SrCdZn2Si2 in P-3m1, trigonal; GGA-PBEsol (remark: without LO-TO splitting); highest zone-center phonon frequency: 293 cm-1
Cu2CdSnSeTe3 in Cm, monoclinic, +3% uniaxial strain parallel to [010]; HISS; theoretical band gap: 1.02 eV
OsPdBi in F-43m, cubic; r²SCAN; theoretical band gap: 0.00 eV
Y2Ni2Te in P-6m2, hexagonal; r²SCAN; density of states within about 0.2 eV of the Fermi level: 1.085 states/eV per atom
GeSn4C in Cm, monoclinic, under 4.5 GPa; GGA-PBEsol (remark: without LO-TO splitting); highest zone-center phonon frequency: 632 cm-1
KBa2ReO6 in Fm-3m, cubic; r²SCAN (remark: doubtful); hole mass (harmonic mean over directions): 2.562 m_e
Mg2Cd2Hg2Te3S3 in C2, monoclinic; WC (remark: doubtful: it includes the strain energy of another functional's geometry); energy of mixing from MgCdHgS3 and MgCdHgTe3 in the Imm2 structure: 19.10 meV/atom
AlB4N5 in I-4m2, tetragonal, -2% uniaxial strain parallel to [110]; r²SCAN; volume: 6.6 Å³/atom
Mg2Zn2S3Te in Amm2, orthorhombic, under 3 GPa; r²SCAN+rVV10; volume: 22.1 Å³/atom
RbLiMgCl4 in I4mm, tetragonal; optB88-vdW; hole mass (harmonic mean over directions): 1.258 m_e
ordered AlP0.5As0.5 in P3m1, trigonal, under 1 GPa; HSE; theoretical band gap: 2.42 eV
platinum manganese (MnPt) in Pmma, orthorhombic; AM05+SOC; density of states within about 0.4 eV of the Fermi level: 0.622 states/eV per atom; largest spin moment on one atom: 3.708 μB; largest orbital moment on one atom, in size: 0.035 μB; vs expt.: MnPt (ordered): ordered moment 4.3 μB (for Mn, neutron diffraction)
PbSi3CGe3 in R3m; GFN1-xTB (tight binding) (remark: without LO-TO splitting); highest zone-center phonon frequency: 756 cm-1
B5P2As2Sb in R3m, rhombohedral; DFT-LDA; theoretical band gap: 0.38 eV
Bi2AsS in R-3m, rhombohedral; HSE; density of states within about 0.2 eV of the Fermi level: 0.395 states/eV per atom; mean Fermi velocity: 9.496 10⁵ m/s; elastic constant C11: 88.22 GPa; elastic constant C12: 52.89 GPa; elastic constant C13: 59.45 GPa; elastic constant C33: 123.0 GPa
BaTeF6 in C2/m, monoclinic; r²SCAN (remark: doubtful); mean electron effective mass: 1.34 m_e